We ran LDA on a CuInP2S6-type monolayer of CuLaP2S6 (relaxed from a polar start, dipole pointing down) (remark: the same calculation in r2SCAN+rVV10 missed its lab check; another form is lower than the polar one) and found that its mobile-ion displacement above the layer middle is 1.279 Å.